- an intermediate of the gas-phase reaction SiCl(CH3)3 + Si(NH2)4 → Si(CH3)3(NHSi(NH2)3) + HCl, singlet, whose only reacting bonds are the old H-N and the new Si-N; second reactant: a molecular model of an amino group; surface modeled: silicon nitride: PW6B95-D3(BJ)//ωB97X-D3(BJ) (remark: not checked against measurements) relative enthalpy at 298 K (vs. separated reactants) 10.5 kJ/mol